Calculated properties

| Formula | Space group | Functional | Calculated band gap [eV] |
|---|---|---|---|
| BaCdTlH | P4/nmm, tetragonal | rev-vdW-DF2 | 0.0 |
| Ba3PbCl8 | Pm-3m | DFT-HSE06 | 5.2 |